L12 NbIr3(110) grown on tetragonal Si3Ge(112) [diamond structure (110)] | r2SCAN+rVV10 (remark: this method failed a lab check: work of separation) | work of separation 4.77 J/m²
cubic MgAu(111) grown on fcc Th(111) | r2SCAN+rVV10 | work of separation 2.37 J/m² | shortest distance across 2.92 Å | contact potential 0.73 eV
hexagonal Hf5Si3(10-11)/trigonal HfS2(0001) | r2SCAN+rVV10 with HSE06 band edges (remark: this method failed a lab check: a barrier's change between two metals on one substrate) | electron barrier 0.24 eV | hole barrier 1.61 eV
hexagonal NbSe2(0001)/orthorhombic CuSbS2(001) | r2SCAN+rVV10 with HSE06 band edges (remark: this method failed a lab check: a barrier's change between two metals on one substrate) | electron barrier 0.95 eV | hole barrier 0.69 eV
tetragonal Sn(100) grown on hexagonal Cr2AlC(10-10) | r2SCAN+rVV10 | work of separation 1.56 J/m² | shortest distance across 2.66 Å | contact potential -0.36 eV
NbGe2 contact to N-terminated diamond(110) | r2SCAN with HSE06 band edges (remark: this method failed its lab check) | electron barrier 2.89 eV | hole barrier 2.41 eV
GaN with an Al0.6Sc0.4O1.5 overlayer | r2SCAN with hybrid band edges (remark: a learned potential made the glass; this method failed a lab check: barrier for electrons) | electron barrier 2.148 eV
Si0.5Ge0.5/Si0.625Ge0.375 on Si(001) | HSE06 + SOC | electron barrier from the first layer into the second -0.054 eV | hole barrier from the first layer into the second 0.129 eV | calculated first layer's gap 0.781 eV | calculated second layer's gap 0.856 eV
ZrCu5 contact to diamond(111) | r2SCAN with HSE06 band edges (remark: this method failed its lab check) | electron barrier 4.13 eV | hole barrier 1.17 eV
GaN with a Si0.8Nb0.2O1.8N0.2 overlayer | r2SCAN with hybrid band edges (remark: a learned potential made the glass; this method failed a lab check: barrier for electrons) | electron barrier 2.034 eV
tetragonal LaCuOSe(100)/tetragonal Cu2HgSiTe4(110) heterojunction | r2SCAN+rVV10 with HSE06 band edges | valence offset (film less substrate) -0.38 eV | conduction offset (film less substrate) 1.55 eV
TiO2(101) (I41/amd) grown on cubic CdSe(110) | r2SCAN+rVV10 | work of separation 0.33 J/m² | shortest distance across 2.40 Å | interface dipole -0.01 eV